DFT results

InAgTe₂ [I-42d, #122], +0.5% (100) biaxial strain by HSEsol → calculated lowest direct bandgap 0.867 eV [experiment: unstrained InAgTe2 (I-42d): smallest direct gap = 1.12 eV (300 K, absorption)]
Sc₂O₃ [C2/m, #12], +2.4% shear deformation between [001] and [010] by HSE06 → calculated lowest direct bandgap 5.712 eV [experiment: unstrained Sc2O3 (cubic, Ia-3): band gap = 6.0 eV]